DFT results

r2SCAN+rVV10//rev-vdW-DF2 predicts that CH$_{3}$N(C)CH$_{3}$(a) → CH$_{3}$N(C)CH$_{2}$(a) + H(a) on the Ru(0001) facet (remark: not checked against measurements) has an energy of reaction with all species adsorbed separately of -0.05 eV.